Calculated properties

compound  symmetry  system  functional  near-Fermi-level density of states (DOS, window half-width ≈ 0.4 eV) [states/eV per atom]
ordered TaWS0.5Se3.5  P3m1, #156  neutral S self-interstitial, simulation box of 36 atoms  MS-B86bl  0.366